First-principles data

With Monte Carlo on r2SCAN's valleys, we obtain for triclinic AgMgBe2AlTe5 [P1] (bands: r2scan, direction: fastest, kelvin: 300, field: 100, length: 50) an electron drift mobility in the field direction from Monte Carlo simulation of 120 cm2/V·s.

With r2SCAN+rVV10, we obtain for rhombohedral La2GeTe [R-3m] an E_form of -1.49 eV/atom.

With r2SCAN+rVV10, we obtain for Hf2Si3 [Pmmn] an E_form of -0.70 eV/atom.

With r²SCAN, we obtain for LaGaN2 [Cmcm] a mass per unit volume of 7.00 g/cm3 and a cohesive energy (E_coh) of 5.16 eV/atom.

With r²SCAN, we obtain for tetragonal Mg36Bi12N11 [P4/mmm] a calculated energy gap of 0.00 eV.

With r2SCAN+rVV10, we obtain for trigonal ZnGa2ON2 [P3m1] a net spin moment of 0.00 μB per atom.

Calculations on orthorhombic ScHfB4 [Pmma] with r²SCAN yield a mass per unit volume of 7.42 g/cm3, an energy above the convex hull of competing phases of 5 meV atom⁻¹, a cohesive energy (E_coh) of 6.86 eV/atom and a DOS at EF of 0.19 per eV per atom.

With GGA-PBEsol, we obtain for trigonal ScSiS [P3m1] a volume per atom of 18.1 A^3/atom.